Calculated properties

## TiZrTaSe6 [P3m1, trigonal], -0.75% biaxial strain in the (0001) plane
hybrid DFT (HSE06) results
density of states within about 0.2 eV of the Fermi level: 0.279 states/eV per atom

## Cd5ZnTe6 [P3m1, trigonal]
GW (G0W0@r²SCAN) results
computed band gap: 1.66 eV

## K5AuIBr3 [Cm, monoclinic]
DFT (r2SCAN) results
density: 3.318 g/cm³
mean distance to the nearest neighbour: 3.313 Å
lattice constant a: 15.82 Å
lattice constant b: 4.744 Å
lattice constant c: 11.64 Å
β of the conventional cell: 119.5 °

## CrPdNi4 [F-43m, cubic]
AM05 results
remark: not the ground state
net moment: 0.29 μB/atom

## SrLaAuGa [F-43m, cubic], on the lattice of CaLaAuGa
DFT-PBEsol results
density of states within about 0.2 eV of the Fermi level: 0.655 states/eV per atom
mean Fermi velocity: 4.911 10⁵ m/s

## Zn2SnSiO6 [R3], +2.4% biaxial strain in the (11-20) plane
DFT-PBEsol results
lowest optical phonon at the zone centre (negative if imaginary): 95.50 cm⁻¹
mean electronic relative permittivity: 4.639
long-wavelength refractive index (mean over directions): 2.154

## NbRh2Al [P4/mmm, tetragonal]
DFT-PBEsol results
remark: without LO-TO splitting
top optical phonon: 339 cm-1

## Sn4Se3Te [R-3m]
DFT-PBEsol results
lowest optical phonon at the zone centre (negative if imaginary): 33.63 cm⁻¹

## CsLuSTe [R3m, rhombohedral], on the lattice of CsLaSTe
DFT (r2SCAN) results
computed band gap: 2.11 eV

## BaRh2GeP [Fmm2, orthorhombic]
DFT (r2SCAN) results
density of states within about 0.4 eV of the Fermi level: 0.433 states/eV per atom

## Pb4CGe3 [P3m1, trigonal]
r²SCAN+rVV10 results
volume: 27.2 Å³/atom

## TaVNb2W2C6 [Amm2, orthorhombic]
DFT-PBEsol results
bulk modulus: 347 GPa

## LuSi [Cmcm, orthorhombic], on the lattice of HfSi
DFT-PBEsol results
density of states within about 0.2 eV of the Fermi level: 0.591 states/eV per atom

## TaW [Cmme, orthorhombic]
DFT-PBEsol results
transverse speed of sound in a polycrystal: 2.349 km/s
elastic Debye temperature: 307.5 K

## PdSnTe2 [R-3m, rhombohedral]
DFT-PBEsol results
density: 8.055 g/cm³
mean distance to the nearest neighbour: 2.848 Å
lattice constant a: 4.130 Å
lattice constant c: 20.11 Å
mean distance from the Te site to its 6 nearest neighbours: 2.922 Å

## CaZnO2 [P3121, trigonal]
DFT-PBEsol results
remark: without LO-TO splitting
top optical phonon: 609 cm-1